Simulation summary

When Cu2InAlO4 (C2/m) (+1% equibiaxial strain in (001), other strain components zero) is calculated with SevenNet-0 (machine-learned potential), the frequency of the lowest Γ-point optical mode (negative values denote imaginary frequencies) is 100.0 cm^-1.